Calculated properties

GeO$_2$ (amorphous), reaction Ge-O + HCl → Ge-Cl + H-O of one molecule with one Ge-O bond, for cleavage of one 1.75 Å bond selected for a low transition-state energy, where the attacked Ge has 4 O neighbors and the departing O has 2 Ge neighbors, with an Ge–O–Ge angle of 119°
functional: r2SCAN+rVV10
remark: this method missed its lab check on reaction energies; a learned potential made the glass
reaction energy (from the free gas and the empty glass, negative if favourable): -0.45 eV

amorphous In-Ga-Zn oxide (In:Ga:Zn = 2:1:2), In atom (bonded to 6 O; 3.21 Å from the defect) at an O vacancy holding two H (charge +2; as one H on metal and a hydroxyl; the missing O was bonded to 2 In and 1 Zn; nearest metals In at 1.8 Å, Zn at 2.5 Å, Zn at 2.7 Å, In at 2.8 Å and Zn at 3.2 Å)
functional: DFT-r2SCAN
remark: not checked against measurements; a learned potential made the glass; the structure isn't a minimum in HSE06; includes a lasting rearrangement of the glass; without the cell's charged background, about 0.2 eV higher per unit of positive charge; with the core hole its sign may differ
initial-state In 1s binding-energy shift (relative to its element's mean in the defect-free film): 0.28 eV
initial-state In 1s binding-energy shift (relative to the same atom without the defect): 0.00 eV

O_i point defect near the interface of a-Al$_2$O$_3$ on a-InGaZnO$_4$, depth of 0.9 Å in amorphous Al$_2$O$_3$ from interface 2, 2 O neighbor(s) in charge state +2, 3 Al neighbor(s) in charge state -2, E$_F$ = E$_{VBM}$ of a-InGaZnO$_4$, referenced to molecular O$_2$
functional: DFT-HSE06
remark: one site in one model; not converged with the cell's size; not checked against measurements
formation energy (charge 0): 1.02 eV

α-cristobalite SiO$_2$(101) with a single-silanol density of 4.9 nm⁻², band of the C-C stretch of CH3 bonded to C (the lower in wavenumber of 2 such; 3 modes per cell) at the reacting site after the step O-H* + Hf(OiPr)4 → O-Hf(OiPr)3* + iPrOH, 1.6 nm² supercell
functional: DFT-PBEsol
remark: not checked against measurements; another conformer than in r2SCAN+rVV10; the product may have lower forms
infrared intensity (per cell, field normal to the surface): 5.6 km/mol